## SiGe cluster model Si(GeH<sub>3</sub>)<sub>3</sub>-H undergoing Si-H oxidation by aqueous ClO⁻, 3 further explicit waters, etchant at 1 mol/L, multistep oxidation
PBE0-D3(BJ)/SMD//B3LYP-D4 results
remark: this method missed its lab check; only the oxidant's O transfer was searched, and its Cl transfer may be much faster
overall free-energy barrier ΔG‡ (25 °C, largest climb from the reactants or any earlier minimum): 79.1 kJ/mol
base-10 logarithm of the per-bond Eyring rate in s⁻¹ at 25 °C and an etchant concentration of 1 mol L⁻¹: -1.1

## wet-etch reaction in which aqueous F⁻ breaks the Ge-H bond of a Ge(GeH<sub>3</sub>)(SiH<sub>3</sub>)<sub>2</sub>-H cluster modeling SiGe, 3 further explicit waters, etchant at 1 mol/L, direct path with no adduct
ωB97M-V/SMD//B3LYP-D4 results
remark: this method missed its lab check; ωB97M-V's barriers for Ge and SiGe are far above those from measured etch rates
overall free-energy barrier ΔG‡ (25 °C, largest climb from the reactants or any earlier minimum): 181.4 kJ/mol
base-10 logarithm of the per-bond Eyring rate in s⁻¹ at 25 °C and an etchant concentration of 1 mol L⁻¹: -19.0
log_10 of the per-bond second-order Eyring rate constant (M⁻¹ s⁻¹) at 25 °C in the dilute limit: -19.0

## the aqueous cleavage of the Si-Ge bond of Si(OH)-Ge at a corner of a ten-atom cage cut from silicon and capped with H, as on a (111) face, with Si elsewhere (a cluster model of SiGe) by OH⁻, 3 further explicit waters, etchant at 1 mol/L, direct path with no adduct
ωB97M-V/C-PCM//B3LYP-D4 results
remark: this method missed its lab check; ωB97M-V's barriers for Ge and SiGe are far above those from measured etch rates
overall free-energy barrier ΔG‡ (25 °C, largest climb from the reactants or any earlier minimum): 55.4 kJ/mol
base-10 logarithm of the per-bond Eyring rate in s⁻¹ at 25 °C and an etchant concentration of 1 mol L⁻¹: 3.1

## Si–O bond-breaking reaction in H<sub>3</sub>PO<sub>4</sub>-assisted aqueous hydrolysis of a low-k organosilicate, modeled by the Si(CH<sub>3</sub>)<sub>2</sub>(OH)-OH cluster, 3 further explicit waters, etchant at 1 mol/L, direct path with no adduct
ωB97M-V/SMD//B3LYP-D4 results
remark: this method missed its lab check
overall free-energy barrier ΔG‡ (25 °C, largest climb from the reactants or any earlier minimum): 83.4 kJ/mol
base-10 logarithm of the per-bond Eyring rate in s⁻¹ at 25 °C and an etchant concentration of 1 mol L⁻¹: -1.8
log_10 of the per-bond second-order Eyring rate constant (M⁻¹ s⁻¹) at 25 °C in the dilute limit: -1.8

## Si–O bond cleavage in Si(OH)<sub>3</sub>-OH by F⁻ in aqueous solution, 6 further explicit waters, etchant at 1 mol/L, associative path
ωB97M-V/C-PCM//B3LYP-D4 results
remark: this method missed its lab check
overall free-energy barrier ΔG‡ (25 °C, largest climb from the reactants or any earlier minimum): 60.8 kJ/mol
base-10 logarithm of the per-bond Eyring rate in s⁻¹ at 25 °C and an etchant concentration of 1 mol L⁻¹: 2.1

## H<sub>2</sub>O<sub>2</sub>-mediated oxidation of the silicon model compound SiH(SiH<sub>3</sub>)<sub>2</sub>–H at the Si–H bond in aqueous solution, 2 further explicit waters, etchant at 1 mol/L, an alternative to the lowest path found, one-step oxidation
DLPNO-CCSD(T)/CBS//B3LYP-D4 plus ωB97M-V/SMD solvation results
remark: this method missed its lab check; a closed shell was kept, though an open one is lower
overall free-energy barrier ΔG‡ (25 °C, largest climb from the reactants or any earlier minimum): 147.3 kJ/mol

## aqueous-phase Si–N bond scission by F⁻/NH<sub>4</sub>⁺ in the SiN_x model cluster Si(NHSiH<sub>3</sub>)<sub>2</sub>(NH<sub>2</sub>)-NH<sub>2</sub>, 3 further explicit waters, etchant at 1 mol/L, its parts already together, an alternative to the lowest path found, associative path
r²SCAN-D4/SMD//B3LYP-D4 results
remark: this method missed its lab check; ωB97M-V's Si-N barriers are far below those from measured etch rates
overall free-energy barrier ΔG‡ (25 °C, largest climb from the reactants or any earlier minimum): 43.0 kJ/mol

## H<sub>3</sub>PO<sub>4</sub>-mediated Ge–Si bond hydrolysis in Ge(SiH<sub>3</sub>)<sub>3</sub>–SiH<sub>3</sub> (SiGe cluster model) in water, 3 further explicit waters, etchant at 1 mol/L, direct path with no adduct
ωB97M-V/SMD//B3LYP-D4 results
remark: this method missed its lab check; ωB97M-V's barriers for Ge and SiGe are far above those from measured etch rates
overall free-energy barrier ΔG‡ (25 °C, largest climb from the reactants or any earlier minimum): 199.2 kJ/mol
base-10 logarithm of the per-bond Eyring rate in s⁻¹ at 25 °C and an etchant concentration of 1 mol L⁻¹: -22.1
log_10 of the per-bond second-order Eyring rate constant (M⁻¹ s⁻¹) at 25 °C in the dilute limit: -22.1

## aqueous cleavage of the Sn-O bond of Sn(OH)3-OZn(OH)(H2O)2 (a cluster model of an oxide of In, Ga, Zn or Sn, such as IGZO or ITO) by HF with H3O⁺, 3 further explicit waters, etchant at 1 mol/L, its parts already together, a path on which the metal first binds the new group
ωB97M-V/C-PCM//B3LYP-D4 results
remark: this method missed its lab check; the metal has fewer neighbors than in many solids, so may react far more easily than its film; the metal may hold too few waters; ωB97M-V's barriers on metals are below measured ones; forms with a further bridge, which can be much lower, were left out
overall free-energy barrier ΔG‡ (25 °C, largest climb from the reactants or any earlier minimum): 52.1 kJ/mol
log10(k<sub>Eyring</sub>/s⁻¹) per bond at 25 °C with 1 mol/L pre-associated etchant: 3.7

## the aqueous oxidation of the Si-Si bond of SiH2-SiH2 in the ring SiH2(SiH2)4 (a cluster model of amorphous silicon) by peracetic acid, 3 further explicit waters, etchant at 1 mol/L, an alternative to the lowest path found, one-step oxidation
LC-ωPBE-D3(BJ)/SMD//B3LYP-D4 results
remark: this method missed its lab check
overall free-energy barrier ΔG‡ (25 °C, largest climb from the reactants or any earlier minimum): 126.1 kJ/mol

## aqueous cleavage of the Si-Si bond of Si(NH2)3-SiH3 (a cluster model of silicon-rich nitride) by water, 3 further explicit waters, in pure water, an alternative to the lowest path found, associative path
DLPNO-CCSD(T)/CBS//B3LYP-D4 plus ωB97M-V/SMD solvation results
remark: this method missed its lab check
overall free-energy barrier ΔG‡ (25 °C, largest climb from the reactants or any earlier minimum): 83.7 kJ/mol

## Hf–O bond cleavage in Hf(OH)<sub>3</sub>-OHf(OH)<sub>3</sub> (a cluster model of HfO<sub>2</sub>) by HF in aqueous solution, 4 further explicit waters, etchant at 1 mol/L, a path on which the metal first binds the new group
r²SCAN-D4/SMD//B3LYP-D4 results
remark: this method missed its lab check; the metal has fewer neighbors than in many solids, so may react far more easily than its film; the metal may hold too few waters; ωB97M-V's barriers on metals are below measured ones; forms with a further bridge, which can be much lower, were left out
overall free-energy barrier ΔG‡ (25 °C, largest climb from the reactants or any earlier minimum): 48.1 kJ/mol
base-10 logarithm of the per-bond Eyring rate in s⁻¹ at 25 °C and an etchant concentration of 1 mol L⁻¹: 4.4

## cleavage of Si-O in Si(OH)<sub>3</sub>-OB(OH)<sub>2</sub> (cluster model for borosilicate glass) by 2 × HF, in water, 3 further explicit waters, etchant at 1 mol/L, its parts already together, an alternative to the lowest path found, associative path
ωB97M-V/SMD//B3LYP-D4 results
remark: this method missed its lab check
overall free-energy barrier ΔG‡ (25 °C, largest climb from the reactants or any earlier minimum): 58.6 kJ/mol

## the aqueous cleavage of the Si-O bond of Si(OH)2F-OH by H2F3⁻, 3 further explicit waters, etchant at 1 mol/L, associative path
DLPNO-CCSD(T)/CBS//B3LYP-D4 plus ωB97M-V/SMD solvation results
remark: this method missed its lab check
overall free-energy barrier ΔG‡ (25 °C, largest climb from the reactants or any earlier minimum): 34.4 kJ/mol
base-10 logarithm of the per-bond Eyring rate in s⁻¹ at 25 °C and an etchant concentration of 1 mol L⁻¹: 6.8

## aqueous reaction of the H<sub>2</sub>PO<sub>4</sub>⁻ ion with BF<sub>2</sub>-OSi(OH)<sub>3</sub> (a model cluster for borosilicate glass) that breaks the B–O bond, 3 further explicit waters, etchant at 1 mol/L, an alternative to the lowest path found, associative path
ωB97M-V/SMD//B3LYP-D4 results
remark: this method missed its lab check; rough, as a constrained structure stands in for a saddle
overall free-energy barrier ΔG‡ (25 °C, largest climb from the reactants or any earlier minimum): 76.0 kJ/mol

## the aqueous cleavage of the Si-O bond of Si(OSiH3)F2-OSiH3 (a cluster model of SiO2) by F⁻, 4 further explicit waters, etchant at 1 mol/L, associative path
PBE0-D3(BJ)/SMD//B3LYP-D4 results
remark: this method missed its lab check
overall free-energy barrier ΔG‡ (25 °C, largest climb from the reactants or any earlier minimum): 45.7 kJ/mol
base-10 logarithm of the per-bond Eyring rate in s⁻¹ at 25 °C and an etchant concentration of 1 mol L⁻¹: 4.8

## attack by the O atom of aqueous NH<sub>2</sub>OH on Ga<sub>2</sub>O<sub>3</sub> (modeled by the Ga(OH)<sub>2</sub>(H<sub>2</sub>O)-OGa(OH)<sub>2</sub>(H<sub>2</sub>O) cluster) with rupture of the Ga–O bond, 3 further explicit waters, etchant at 1 mol/L, a path on which the metal first binds the new group
PBE0-D3(BJ)/SMD//B3LYP-D4 results
remark: this method missed its lab check; the metal has fewer neighbors than in many solids, so may react far more easily than its film; the metal may hold too few waters; ωB97M-V's barriers on metals are below measured ones; forms with a further bridge, which can be much lower, were left out
overall free-energy barrier ΔG‡ (25 °C, largest climb from the reactants or any earlier minimum): 29.7 kJ/mol
base-10 logarithm of the per-bond Eyring rate in s⁻¹ at 25 °C and an etchant concentration of 1 mol L⁻¹: 7.6

## the aqueous oxidation of the Si-P bond of SiH2(OH)-PH2 (a cluster model of phosphorus-doped silicon) by peracetic acid with HF, 3 further explicit waters, etchant at 1 mol/L, its parts already together, an alternative to the lowest path found, multistep oxidation
LC-ωPBE-D3(BJ)/SMD//B3LYP-D4 results
remark: this method missed its lab check; the vibrations don't confirm a saddle
overall free-energy barrier ΔG‡ (25 °C, largest climb from the reactants or any earlier minimum): 105.5 kJ/mol

## aqueous Si–N cleavage of the Si(NH<sub>2</sub>)(OH)<sub>2</sub>-N(SiH<sub>3</sub>)<sub>2</sub> cluster model of SiN_x with water as the reactant and NH<sub>3</sub> as the promoter, 3 further explicit waters, etchant at 1 mol/L, associative path
ωB97M-V/SMD//B3LYP-D4 results
remark: this method missed its lab check; ωB97M-V's Si-N barriers are far below those from measured etch rates
overall free-energy barrier ΔG‡ (25 °C, largest climb from the reactants or any earlier minimum): 68.0 kJ/mol
base-10 logarithm of the per-bond Eyring rate in s⁻¹ at 25 °C and an etchant concentration of 1 mol L⁻¹: 0.9
log_10 of the per-bond second-order Eyring rate constant (M⁻¹ s⁻¹) at 25 °C in the dilute limit: 0.9

## the aqueous cleavage of the Si-N bond of Si(NH2)3-NH2 (a cluster model of silicon nitride) by H3PO4, 4 further explicit waters, etchant at 1 mol/L, associative path
PBE0-D3(BJ)/SMD//B3LYP-D4 results
remark: this method missed its lab check; ωB97M-V's Si-N barriers are far below those from measured etch rates
overall free-energy barrier ΔG‡ (25 °C, largest climb from the reactants or any earlier minimum): 52.6 kJ/mol
base-10 logarithm of the per-bond Eyring rate in s⁻¹ at 25 °C and an etchant concentration of 1 mol L⁻¹: 3.6

## Si–O bond cleavage in SiF<sub>3</sub>-OSi(OH)<sub>3</sub> (a cluster model of SiO<sub>2</sub>) by H<sub>3</sub>PO<sub>4</sub> in aqueous solution, 4 further explicit waters, etchant at 1 mol/L, associative path
PBE0-D3(BJ)/SMD//B3LYP-D4 results
remark: this method missed its lab check; the vibrations don't confirm a saddle
overall free-energy barrier ΔG‡ (25 °C, largest climb from the reactants or any earlier minimum): 42.1 kJ/mol
base-10 logarithm of the per-bond Eyring rate in s⁻¹ at 25 °C and an etchant concentration of 1 mol L⁻¹: 5.4

## aqueous cleavage of the Si-O bond of Si(OH)3-OAl(OH)3⁻ (a cluster model of a silicate of Al) by HF with H3O⁺, 3 further explicit waters, etchant at 1 mol/L, its parts already together, associative path
r²SCAN-D4/SMD//B3LYP-D4 results
remark: this method missed its lab check; the metal has fewer neighbors than in many solids, so may react far more easily than its film; the metal may hold too few waters; forms with a further bridge, which can be much lower, were left out
overall free-energy barrier ΔG‡ (25 °C, largest climb from the reactants or any earlier minimum): 44.2 kJ/mol
log10(k<sub>Eyring</sub>/s⁻¹) per bond at 25 °C with 1 mol/L pre-associated etchant: 5.1

## the aqueous cleavage of the Si-N bond of Si(NH2)2(OH)-NHSiH3 (a cluster model of silicon nitride) by HF, 6 further explicit waters, etchant at 1 mol/L, an alternative to the lowest path found, associative path
PBE0-D3(BJ)/SMD//B3LYP-D4 results
remark: this method missed its lab check; rough, as a constrained structure stands in for a saddle; ωB97M-V's Si-N barriers are far below those from measured etch rates
overall free-energy barrier ΔG‡ (25 °C, largest climb from the reactants or any earlier minimum): 44.6 kJ/mol

## aqueous oxidation of the Ge-Si bond of GeH2-Si on an edge of a ten-atom cage cut from silicon and capped with H, as on a (100) face, with Si elsewhere (a cluster model of SiGe) by peracetic acid, 3 further explicit waters, etchant at 1 mol/L, an alternative to the lowest path found, one-step oxidation
PBE0-D3(BJ)/SMD//B3LYP-D4 results
remark: this method missed its lab check; ωB97M-V's barriers for Ge and SiGe are far above those from measured etch rates
overall free-energy barrier ΔG‡ (25 °C, largest climb from the reactants or any earlier minimum): 104.6 kJ/mol

## aqueous cleavage of the Ge-O bond of Ge(GeH3)3-OH (a cluster model of germanium) by HF2⁻, 3 further explicit waters, etchant at 1 mol/L, associative path
PBE0-D3(BJ)/SMD//B3LYP-D4 results
remark: this method missed its lab check
overall free-energy barrier ΔG‡ (25 °C, largest climb from the reactants or any earlier minimum): 49.7 kJ/mol
base-10 logarithm of the per-bond Eyring rate in s⁻¹ at 25 °C and an etchant concentration of 1 mol L⁻¹: 4.1

## aqueous-phase scission of the silicon–oxygen bond in SiF<sub>3</sub>-OSi(OH)<sub>3</sub> (a molecular model for SiO<sub>2</sub>) by the OH⁻ ion, 1 further explicit water, etchant at 1 mol/L, a second alternative to the lowest path found, associative path
LC-ωPBE-D3(BJ)/SMD//B3LYP-D4 results
remark: this method missed its lab check; with so few waters the barrier may be far off
overall free-energy barrier ΔG‡ (25 °C, largest climb from the reactants or any earlier minimum): 96.2 kJ/mol

## cleavage of the Si–C bond of Si(OH)F<sub>2</sub>–CH<sub>3</sub>, a molecular model of a low-κ organosilicate dielectric, by a pair of HF molecules in water, 3 further explicit waters, etchant at 1 mol/L, its parts already together, associative path
PBE0-D3(BJ)/SMD//B3LYP-D4 results
remark: this method missed its lab check; B3LYP-D4 and ωB97M-V disagree, so the saddle may be misplaced
overall free-energy barrier ΔG‡ (25 °C, largest climb from the reactants or any earlier minimum): 150.0 kJ/mol
log10(k<sub>Eyring</sub>/s⁻¹) per bond at 25 °C with 1 mol/L pre-associated etchant: -13.5

## H<sub>3</sub>O⁺-promoted hydrolysis of the Ge–O bond of the SiGe oxide model cluster Ge(OH)<sub>3</sub>-OSiH<sub>3</sub> in water, 1 further explicit water, etchant at 1 mol/L, associative path
DLPNO-CCSD(T)/CBS//B3LYP-D4 plus ωB97M-V/SMD solvation results
remark: this method missed its lab check; with so few waters the barrier may be far off
overall free-energy barrier ΔG‡ (25 °C, largest climb from the reactants or any earlier minimum): 65.0 kJ/mol
base-10 logarithm of the per-bond Eyring rate in s⁻¹ at 25 °C and an etchant concentration of 1 mol L⁻¹: 1.4

## aqueous-phase scission of the silicon–germanium bond in SiH<sub>2</sub>(GeH<sub>3</sub>)-GeH<sub>3</sub> (a molecular model for SiGe) by the HF<sub>2</sub>⁻ ion, 2 further explicit waters, etchant at 1 mol/L, associative path
ωB97M-V/SMD//B3LYP-D4 results
remark: this method missed its lab check; ωB97M-V's barriers for Ge and SiGe are far above those from measured etch rates
overall free-energy barrier ΔG‡ (25 °C, largest climb from the reactants or any earlier minimum): 80.3 kJ/mol
base-10 logarithm of the per-bond Eyring rate in s⁻¹ at 25 °C and an etchant concentration of 1 mol L⁻¹: -1.3
log_10 of the per-bond second-order Eyring rate constant (M⁻¹ s⁻¹) at 25 °C in the dilute limit: -1.3

## the aqueous oxidation of the Si-Sb bond of SiH2(OH)-SbH2 (a cluster model of antimony-doped silicon) by H2O2 with F⁻, 3 further explicit waters, etchant at 1 mol/L, its parts already together, multistep oxidation
ωB97M-V/C-PCM//B3LYP-D4 results
remark: this method missed its lab check
overall free-energy barrier ΔG‡ (25 °C, largest climb from the reactants or any earlier minimum): 58.3 kJ/mol
log10(k<sub>Eyring</sub>/s⁻¹) per bond at 25 °C with 1 mol/L pre-associated etchant: 2.6

## oxidative reaction of CH3C(O)OOH with the Ge–Ge linkage of Ge(OH)<sub>2</sub>F–GeH<sub>3</sub> (a molecular model of germanium) in aqueous medium, 3 further explicit waters, etchant at 1 mol/L, a second alternative to the lowest path found, multistep oxidation
PBE0-D3(BJ)/SMD//B3LYP-D4 results
remark: this method missed its lab check; ωB97M-V's barriers for Ge and SiGe are far above those from measured etch rates
overall free-energy barrier ΔG‡ (25 °C, largest climb from the reactants or any earlier minimum): 89.9 kJ/mol

## the aqueous cleavage of the In-As bond of In(OH)2(H2O)-AsH2 (a cluster model of InAs) by acid hydrolysis with H3O⁺, 1 further explicit water, etchant at 1 mol/L, hydrolysis
r²SCAN-D4/SMD//B3LYP-D4 results
remark: this method missed its lab check; the metal has fewer neighbors than in many solids, so may react far more easily than its film; the metal may hold too few waters; with so few waters the barrier may be far off; ωB97M-V's barriers on metals are below measured ones
overall free-energy barrier ΔG‡ (25 °C, largest climb from the reactants or any earlier minimum): 99.7 kJ/mol
base-10 logarithm of the per-bond Eyring rate in s⁻¹ at 25 °C and an etchant concentration of 1 mol L⁻¹: -4.7